Simulation summary

With r2SCAN, we obtain for Hg2GeO4 in Fddd a theoretical Kane energy at the minimum direct band gap of 0.00 eV.
Calculations on α-LaS2 in P2_1/c with r²SCAN+rVV10 yield a theoretical Kane energy at the minimum direct band gap of 0.00 eV.
With r2SCAN, we obtain for SnCa2Sr3S6 in P1 (gap: HSE06, wavelength: 589, thickness: 500) a theoretical Kane energy at the minimum direct band gap of 4.22 eV.
Calculations on SnNa2O2 in P2_12_12_1 with r²SCAN+rVV10 yield a theoretical Kane energy at the minimum direct band gap of 1.97 eV.
Calculations on SrAs in P-62m (gap: HSE06, wavelength: 589, thickness: 500) with r²SCAN+rVV10 yield a theoretical Kane energy at the minimum direct band gap of 0.25 eV.
With r2SCAN, we obtain for ordered K0.4Na0.6AuH3 in I4/mmm a theoretical Kane energy at the minimum direct band gap of 3.43 eV.
Calculations on SnBr2 in Pnna with r²SCAN+rVV10 yield a theoretical Kane energy at the minimum direct band gap of 0.08 eV.
With r²SCAN+rVV10, we obtain for β-GaS in P6_3/mmc a theoretical Kane energy at the minimum direct band gap of 2.53 eV.
With r2SCAN, we obtain for CuCsO2 in Cmcm a theoretical Kane energy at the minimum direct band gap of 0.00 eV.
With r²SCAN+rVV10, we obtain for RbAu in Pm-3m a theoretical Kane energy at the minimum direct band gap of 13.47 eV and a theoretical absorption onset relative to the band gap of 1.39 eV.
With r2SCAN, we obtain for SnGaBaH in P3m1 a theoretical Kane energy at the minimum direct band gap of 12.96 eV and a theoretical absorption onset relative to the band gap of 0.07 eV.
With r²SCAN+rVV10, we obtain for Ga2SiAsSe2 in P3m1 a theoretical Kane energy at the minimum direct band gap of 2.78 eV and a theoretical absorption onset relative to the band gap of 1.13 eV.
With r2SCAN, we obtain for Mg2Li4ON2 in P-3m1 (gap: HSE06, wavelength: 589, thickness: 500) a theoretical Kane energy at the minimum direct band gap of 4.78 eV.
With r²SCAN+rVV10, we obtain for ZnInAsTe in Pmn21 a theoretical Kane energy at the minimum direct band gap of 14.04 eV.
With r2SCAN, we obtain for Rb3Ga5Al4 in I-4m2 a theoretical Kane energy at the minimum direct band gap of 0.20 eV and a theoretical absorption onset relative to the band gap of 0.18 eV.
With r²SCAN+rVV10, we obtain for SrTl2Cl4 in I4/mmm (gap: HSE06, wavelength: 589, thickness: 500) a theoretical Kane energy at the minimum direct band gap of 0.60 eV.